Calculated properties

At the ωB97M-V//PBE0-D3(BJ) level, the gas-phase reaction AsCl3 + H2O → AsCl2(OH) + HCl (remark: not checked against measurements; the barrier from the reactants' complex may be much higher) shows a single-step enthalpy barrier at 298 K from separated reactants of 61.8 kJ/mol, a ΔG‡ (298 K, 1 bar), one step, relative to separated reactants of 105 kJ/mol, a ΔG‡ (500 K, 1 bar), one step, relative to separated reactants of 135 kJ/mol and a ΔG‡ (700 K, 1 bar), one step, relative to separated reactants of 166 kJ/mol.